crystal, symmetry, case, functional, remark, result
VN, No. 187, "zinc diffusion via vacancies, V-site substitutional–vacancy pair, vacancy also on the V site", DFT-r2SCAN, not checked against measurements; a structure wasn't relaxed in its final electronic state, solute-vacancy binding energy (positive if they attract) 0.54 eV
hydroxylated wurtzite ZnO(0001) with a bridging OH density of 5.6 × 10¹⁴ cm⁻², -, "C atom (in C7H19N2Sn; bonded to 3 H and N; one of 4 alike) of the adsorbed product of the step O-H* + Sn(iPr)(NMe2)3 → O-Sn(iPr)(NMe2)2* + HNMe2, at a coverage of 0.92/nm²", HSE06 ΔSCF on r2SCAN+rVV10 geometries, not checked against measurements; the slab has an unscreened polarization field; the product may have lower forms, core-level C 1s binding-energy shift (relative to C bonded to 3 H and N in gaseous Sn(iPr)(NMe2)3) -1.90 eV
t-phase Hf0.5Zr0.5O2 (P42/nmc) anion-doped with Se on 3.12% of the anion sublattice, -, "zero pressure, one Hf16Zr16O62Se2 SQS", DFT-r2SCAN, "the same calculation in r2SCAN+rVV10 missed its lab check; the tetragonal cell is distorted, and is tetragonal only on average", energy relative to the polar Pca21 phase 22.6 meV per formula unit
uncovered (111) face of palladium, -, "C atom (in C6H5CoO; bonded to O and Co, and to Pd of the surface) of the adsorbed product of the step CoCp(CO)2 → Co(C5H5)(CO)* + CO*, at a coverage of 0.95/nm²", r2SCAN ΔSCF on r2SCAN+rVV10 geometries, "its lab check passed, but had no case like this; may be in another magnetic state; the product may have lower forms", "core-level C 1s binding energy (from the Fermi level, calibrated to one measured line) 285.63 eV"
β-Si3N4, P63/m, "Ge on Si's site next to P on Si's site, net spin 1 μB at charge 0 and 0 μB at charge -1, in a metastable form at charge 0", r2SCAN + one-dimensional multiphonon theory with HSE06 coupling, "one charge is never the lowest (negative U); it has rearranged away from the named sites; one vibration describes it poorly; the carrier moves to other atoms on the way, and a lower barrier may exist; other routes probably dominate; such values missed their lab check badly, and real capture can be far faster", direct multiphonon capture cross-section at 300 K (hole capture at charge -1) 2.7e-14 cm²
non-crystalline Ga-Zn oxide of metal composition Ga:Zn = 5:1, -, "O atom (bonded to 2 Ga and 1 Zn; 3.21 Å from the defect) at an O vacancy with one H 2.1 Å away (charge -1; as H on metal; the missing O was bonded to 3 Ga; the metals nearest to the vacant site are Ga at 1.5 Å, Ga at 1.6 Å, Ga at 2.1 Å, Ga at 3.2 Å and Zn at 3.3 Å)", LAK on r2SCAN geometries, such values missed their lab check; a learned potential made the glass; metals trap two of the electrons, quadrupole coupling C_Q of ¹⁷O -4.79 MHz
In in place of one Ni atom 1.4 Å below the Al-terminated NiAl(100) surface, -, In relaxes off the site, rev-vdW-DF2, "metastable, as the impurity lies over 1 eV lower away from the site", height of In above the clean surface's top atoms -0.37 Å; displacement of In from the lattice site 0.99 Å; distance from In to the nearest Al 2.70 Å; distance from In to the nearest Ni 2.94 Å; Bader charge of In -0.60 e; largest displacement of a host atom 0.70 Å
reaction Rh(C2H4)(Cp)* → Rh(C2H4)* + (Cp)* on Rh(211), -, -, harmonic transition-state theory on rev-vdW-DF2, "this method missed its lab check on barriers; an adsorbate's ring lies on the surface, and has nearly left its metal; no saddle, as the path falls straight to the products", log10 of the forward rate constant in s⁻¹ (200 °C) 12.6; log10 of the forward rate constant in s⁻¹ (300 °C) 12.7; log10 of the forward rate constant in s⁻¹ (400 °C) 12.7